Simulation summary

crystal & space group & system & method & remark & result \\
\hline
diamond cubic Si & Fd-3m & Pt on Si's site next to Se on Si's site, in its lowest form at each charge & r²SCAN & the spin is unsure & relaxation volume in charge state 0 2.4 Å³; min. slope of formation energy vs. (001) biaxial tensile strain across orientational variants of the defect, charge 0 -57 meV/%; upper bound over defect orientations of the formation energy change per unit tensile biaxial strain in the (001) plane, defect charge 0 58 meV/%; strain derivative of the defect formation energy for uniaxial stress along [110] (tensile strain positive), charge state 0, minimum over defect orientations -60 meV/%; strain sensitivity of the defect formation energy under [110] uniaxial tensile stress, signed maximum over orientations (q = 0) 114 meV/% \\
MgO & Fm-3m & Li on Mg's site next to N on O's site, in its lowest form at each charge & r²SCAN & not checked against measurements & relaxation volume in charge state 0 2.4 Å³ \\
4H-SiC & - & B_{Si}-Cl_{C} complex, lowest-energy structure taken separately for each charge & DD-r2SCAN & not checked against measurements & trace of the relaxation volume tensor for q = +2, E_F at the VBM 3.5 Å³; defect relaxation volume in charge state +2 at E_F = E_CBM 4.5 Å³; strain derivative of the defect formation energy, dE_f/dε, for biaxial tension in the (001) plane, q = +2, E_F at the VBM -189 meV/%; lowest slope of formation energy vs. tensile strain among defect orientations, uniaxial stress along [100], charge +2, Fermi level at the valence band maximum -96 meV/%; maximum strain derivative of the defect formation energy over orientations, uniaxial tension along [100], charge state +2, Fermi level at the VBM -34 meV/% \\
monoclinic ZrO2 & P21/c & C on O's site next to Nb on Zr's site, in its lowest form at each charge & HSE06 & not checked against measurements & trace of the relaxation volume tensor for q = -1, E_F at the VBM 0.9 Å³; defect relaxation volume in charge state -1 at E_F = E_CBM 1.5 Å³; strain derivative of the defect formation energy, dE_f/dε, for biaxial tension in the (001) plane, q = -1, E_F at the VBM -30 meV/%; dE_f/dε (uniaxial stress ∥ [100], tensile ε > 0, q = -1, E_F = E_VBM) -38 meV/% \\
wurtzite GaN & P63mc & Li on Ga's site next to Sn on Ga's site, in its lowest form at each charge & r²SCAN & not checked against measurements & relaxation volume in charge state 0 7.3 Å³; strain derivative of the formation energy in charge state 0 under tensile biaxial strain in the (001) plane -142 meV/%; strain derivative of the defect formation energy for uniaxial stress along [100] (tensile strain positive), charge state 0, minimum over defect orientations -74 meV/%; strain sensitivity of the defect formation energy under [100] uniaxial tensile stress, signed maximum over orientations (q = 0) -28 meV/% \\
BN & F-43m & Ar_{i} defect, lowest-energy state along the hop path & HSE06 & a rival form or path lies close; not checked against measurements & relaxation volume in charge state 0 19.0 Å³ \\
alpha-Al2O3 & R-3c & Ge on Al's site next to interstitial O, in its lowest form at each charge & DD-r2SCAN & not checked against measurements & trace of the relaxation volume tensor for q = -3, E_F at the VBM 24.5 Å³; defect relaxation volume in charge state -3 at E_F = E_CBM 0.3 Å³; strain derivative of the defect formation energy, dE_f/dε, for biaxial tension in the (001) plane, q = -3, E_F at the VBM -998 meV/%; lowest slope of formation energy vs. tensile strain among defect orientations, uniaxial stress along [100], charge -3, Fermi level at the valence band maximum -390 meV/%; maximum strain derivative of the defect formation energy over orientations, uniaxial tension along [100], charge state -3, Fermi level at the VBM -321 meV/% \\
Mo2C & Pbcn & diffusion of interstitial fluorine, top of the minimum-energy path for diffusion along [001], 5 Mo and 2 C in the coordination shell of F & r²SCAN & rough, from a coarse k-mesh & relaxation volume 9.7 Å³ \\
ZrSiO4 & I41/amd & C_{i} defect, lowest-energy state along the hop path & r²SCAN & a rival form or path lies close; not checked against measurements & trace of the relaxation volume tensor for q = -2, E_F at the VBM 11.4 Å³; defect relaxation volume in charge state -2 at E_F = E_CBM 2.6 Å³ \\
zinc-blende GaAs & - & Ga_{As}-N_{As} complex, lowest-energy structure taken separately for each charge & DD-r2SCAN & the spin is unsure & relaxation volume in charge state 0 -24.6 Å³; min. slope of formation energy vs. (001) biaxial tensile strain across orientational variants of the defect, charge 0 114 meV/%; upper bound over defect orientations of the formation energy change per unit tensile biaxial strain in the (001) plane, defect charge 0 141 meV/%; strain derivative of the defect formation energy for uniaxial stress along [110] (tensile strain positive), charge state 0, minimum over defect orientations 31 meV/%; strain sensitivity of the defect formation energy under [110] uniaxial tensile stress, signed maximum over orientations (q = 0) 81 meV/% \\
V2AlC & P63/mmc & B trapped at a vacancy of Al, B next to 6 V and 6 Al & r²SCAN & rough, from a coarse k-mesh & relaxation volume -7.2 Å³ \\
WSi2 & I4/mmm & N_{i} defect, ground-state configuration, N adjacent to 2 Si and 2 W & r²SCAN & rough, from a coarse k-mesh & relaxation volume 10.5 Å³ \\